DFT results

crystal & symmetry & system & method & remark & result & experiment \\
\hline
intermetallic CrAl12 & - & film, in (001) orientation,, around 8 Å in thickness & HSEsol & - & net magnetic moment μ 0.15 Bohr magnetons per atom & - \\
intermetallic PtNi5Al6 & Pmmm, #47 & neutral O_{i} center, cell size N_atoms = 24 & r2SCAN+rVV10 & - & electronic density of states near the Fermi level (within about 0.4 eV) 0.355 states/eV per atom & - \\
cadmium diarsenide & I4_122, #98 & Sr_{Cd} center, 1-in-16 replacement & HSE06 & - & calculated maximum gap around the Fermi energy 1.000 eV; calculated highest occupied to lowest unoccupied eigenvalue gap 1.000 eV & undoped CdAs2 (I4122): band gap 1.0 eV (298 K) \\
rubidium potassium carbide (RbKC2) & Pnma, #62 & (0 1 0)-oriented surface, 14.3 Å thick film & r2SCAN & - & surface formation energy 0.29 J m⁻² & - \\
Ti2Pd2InBi & I-42d & - & PBEsol & doubtful & electron effective mass 0.86 m_0 & - \\
rhombohedral lanthanum aluminium oxide & - & Ti_{La} center, 1-in-8 replacement & HSE06 & doubtful: it includes the strain energy of another functional's geometry & substitution energy 3.82 eV & - \\
NbW3Se5Te3 & Cm & neutral Te vacancy (site 3 of 3), 24-atom cell, from the pure elements & r2SCAN+SOC & doubtful: it includes the strain energy of another functional's geometry & E_form 2.27 eV & - \\
intermetallic BaZnAl2 & R-3m, #166 & - & AM05 & - & electronic density of states near the Fermi level (within about 0.2 eV) 0.596 states/eV per atom; ⟨v_F⟩ 4.936 10⁵ m/s & - \\
CaCO3 & P-1 & (001) surface, 6.2 Å film & HSE06 & - & calculated min. direct gap 6.182 eV & - \\
Mg3SSe2 & Immm & (100) surface, 5.7 Å film & HSE06 & - & surface formation energy 0.97 J m⁻² & - \\
(1 1 0) intermetallic TiNbVIr surface & F-43m, #216 & 13.1 Å thick film & PBEsol & - & vacuum work function 4.49 eV & - \\
indium gallium scandium nitride (In3Ga2ScN6) & Pmm2, #25 & - & MACE-MPA-0 (machine-learned potential) & - & cell volume per atom 14.3 Å^3/atom & - \\
lutetium iron sulfide (Lu2FeS4) & Fd-3m, #227 & Br_{S} center, 1-in-16 replacement & r2SCAN & doubtful: the run may have ended in a false, metastable or unconverged electronic or spin state & substitution energy 0.52 eV & - \\
Pa3P4 & I-43d & Se substituting for P, 1 in 16 & r2SCAN+SOC & - & electronic density of states near the Fermi level (within about 0.4 eV) 1.478 states/eV per atom & - \\
Zr3RuLi2 & P4/mmm & - & LDA (VWN) & - & electronic density of states near the Fermi level (within about 0.4 eV) 1.020 states/eV per atom & - \\
magnesium vanadium iodide (Mg2VI6) & P-31m, #162 & 2D sheet, 2L & r2SCAN+D3(BJ) & - & maximum local spin moment 2.782 Bohr magnetons & - \\
rock-salt titanium(III) nitride & - & Ce_{Ti} center, 1-in-16 replacement & SevenNet-0 (machine-learned potential) & - & substitution energy 2.05 eV & - \\
intermetallic ZrTiAu6 & C2/m, #12 & neutral Ti_{Au} center (next to 8 Au, 2 Ti and 2 Zr), cell size N_atoms = 32 & vdW-DF-C09 & - & electronic density of states near the Fermi level (within about 0.4 eV) 0.729 states/eV per atom & - \\
hafnium tungsten carbide (HfWC) & P31m, #157 & neutral W_{Hf} center, 27-atom cell, chemical potentials of the pure elements & r2SCAN & - & E_form 0.93 eV & - \\
RhClI2 & C2/m, #12 & - & r2SCAN+D3(BJ) & - & formation energy per atom -0.71 eV/atom & - \\
Fr2KYBr6 & Fm-3m & - & PBEsol & - & lowest optical phonon frequency at Γ (imaginary shown as negative) -26.77 cm⁻¹; mean high-frequency relative permittivity 3.030; directionally averaged long-wavelength refractive index 1.741; Δn (n_e − n_o) 0.000 & - \\
Sc7BiTe2Se2 & P1, #1 & mid pair & vdW-DF3-opt1 & doubtful: it includes the strain energy of another functional's geometry & pair binding energy (negative = bound) -1.641 eV & - \\
RuCoGa2 & Fm-3m & - & r2SCAN+rVV10 & - & formation energy per atom -0.29 eV/atom & - \\
ditantalum silicide & Pnma, #62 & neutral v_{Ta} center (9-fold site), cell size N_atoms = 24 & PBEsol & - & electronic density of states near the Fermi level (within about 0.4 eV) 0.395 states/eV per atom & - \\
hafnium zirconium titanium nitride (HfZr2Ti5N4) & Pmm2, #25 & - & HSE06 & - & electronic density of states near the Fermi level (within about 0.4 eV) 0.368 states/eV per atom & - \\
Zr4C2TeSe & P-6m2, #187 & - & r2SCAN+SOC & - & calculated electronic band gap 0.00 eV & - \\
(1 1 0) intermetallic LaYAgAl surface & P4mm, #99 & 7.6 Å thick film & rev-vdW-DF2 & doubtful: it includes the strain energy of another functional's geometry & surface formation energy 1.12 J m⁻² & - \\
K2AuBr4 & P4/mmm & neutral K vacancy, 28-atom cell & r2SCAN & - & mean outward relaxation of the nearest neighbours around the defect 0.065 angstrom; maximum host-atom displacement 0.159 angstrom & - \\
Ta2Nb2CN & P3m1, #156 & - & HSE06 & - & calculated electronic band gap 0.00 eV & - \\
intermetallic Be6NiZn & R-3m, #166 & - & PBEsol & - & K_0 140 GPa & - \\
antiperovskite Sc3InN & Pm-3m & - & HSE06 & - & electronic density of states near the Fermi level (within about 0.4 eV) 0.391 states/eV per atom & - \\
Ca2BiTaO6 & R-3 & neutral Ca vacancy, 30-atom cell & HSE06 & - & calculated maximum gap around the Fermi energy 1.988 eV; calculated highest occupied to lowest unoccupied eigenvalue gap 1.637 eV & - \\